Calculated properties

When H/Ag(111) with 10.4 H atoms nm⁻² adsorbed on the originally clean surface (periodic surface cell, 0.86 nm² in area) is calculated with r²SCAN+rVV10 (remark: from a provisional projection), the ⟨ICOHP⟩ of intact Ag–Ag back bonds, before modification, surface Ag sites taking up 2 added H is -0.62 eV and the final-state average ICOHP of the unbroken back bonds to Ag of surface Ag atoms having 2 added H neighbours is -0.54 eV.
When fluorine substituting for nitrogen complexed with lithium substituting for gallium in wurtzite gallium mononitride (charge 0, atom: N with 3 Ga at 1.88 to 1.90 Å and 1 Li at 1.97 Å, 2.0 Å from the defect) is calculated with r2SCAN, the N Bader charge q (ground state) is -1.66 e and the defect-induced change in the Bader charge on nitrogen is -0.05 e.
When calcium substituting for aluminum complexed with scandium substituting for aluminum in wurtzite aluminium nitride (charge +1, spin 1, about Cs symmetry, nucleus: Al with 4 N at 1.86 to 1.90 Å, 1.9 Å from the atom with the most spin, mean of 2 alike) is calculated with PBEsol on HSE06 geometries, the ²⁷Al CQ is 5.12 MHz and the N↑ − N↓ in the atom's Voronoi cell is -0.001 electrons.
When NO adsorbate on the clean (100) surface of copper (molecular adsorption, coverage 0.99 nm⁻²) is calculated with RPBE (remark: the same calculation in r2SCAN+rVV10 missed its lab check), the electronic adsorption energy ΔE_ads, exothermic negative is -0.82 eV.
When OH on S's site in free-standing monolayer MoSSe (Janus 2H) is calculated with HSE06, the most stable charge state for EF at midgap is 1 e, the upper limit of the stable charge-state range is 1 e and the lowest stable charge state is 0.00 e.
When a gain peak (mostly the symmetric C-H stretch of CH2 bonded to C and Ir) in the infrared difference spectrum (after less before, reacting groups only, field normal to the surface, 20 cm-1 line width) of the step Pt(MeCp)Me3 → C9H15Pt* + H* (Pt(MeCp)Me3 dissociates at a C-H bond of the ring's methyl) on bare Ir(111) surface (computational cell 1.0 nm² in area) is calculated with r²SCAN+rVV10 (remark: not checked against measurements; the product may have lower forms), the IR intensity gain per cell, expressed as a single line of equal peak height is 1.3 km/mol.
We ran DD-RSH-CAM on bismuth substituting for arsenic in diarsenic triselenide [C2/m, No. 12] (Wyckoff position 4i, 3-fold coordinated by Se, average bond length 2.47 Å) and found that its d_min(Bi–Se), q = 0 is 2.69 Å and its off-center distance of the Bi dopant, charge state 0 is 0.32 Å.
When a vacancy on Zr's site in monoclinic ZrO2 [P21/c] (charge -4) is calculated with r²SCAN + T-matrix (remark: not checked against measurements; the defect's scattering is probably a little low; a charged defect's resonance can depend on the cell's size; the change in the bonds probably reaches beyond the atoms calculated; the host's anharmonic force constants fit less well than usual; a lower structure may have been missed; this charge state may not be the stable one), the lowest resonance frequency in phonon scattering from the phase shifts, including broad resonances is 2.6 THz.
When a surface Al atom (bonded to 4 O, and to N of the adsorbate; 1.8 Å below the adsorbate-free surface's top heavy atom) beside intact adsorbed Hf(NEtMe)4 on amorphous Al2O3 surface at a coverage of 7.2 OH per nm² (θ = 0.45 nm⁻²) is calculated with HSE06 ΔSCF on r²SCAN+rVV10 geometries (remark: its lab check passed, but had no case like this; one small patch, and a learned potential made the glass; the surface is metastable, as it has a lower form; at best metastable, as a reacted form is lower), the XPS chemical shift of Al 2p3/2 from the substrate component is 0.24 eV.
When boron substituting for carbon complexed with a vacancy on the silicon sublattice in 4H-carborundum (Si at the h site, C at the k site, total moment 1 μB for q = 0 and 2 μB for q = -1, metastable geometry for q = 0) is calculated with r2SCAN (remark: the same atoms are lower as another defect; may be a broken-symmetry spin state), the generalised configuration coordinate offset ΔQ between the 0 and -1 charge states is 0.77 amu^½ Å and the largest atomic displacement between the 0 and -1 charge states is 0.14 Å.
We ran r2SCAN on a C dangling bond (backed by three Si) with added NH2 near the interface of SiO2 on the polar faces of 4H-SiC (1.0 Å into the 4H-SiC from interface 2, the C face, (000-1), of 4H-SiC against SiO2) (remark: one site in one model; a lower structure may be missing; its depth differs with its charge; the same calculation in HSE06 missed its lab check) and found that its (+1/0) charge transition level above the VBM of 4H-SiC is 0.29 eV.
When an O atom (bonded to 3 In at 2.04 to 2.12 Å) in a-InZnO (In:Zn = 5:1) (melt-quench model no. 3, without defects) is calculated with r²SCAN with semicore states (remark: such values missed their lab check; a learned potential made the glass), the C_Q (e²qQ/h) of ¹⁷O is 4.70 MHz.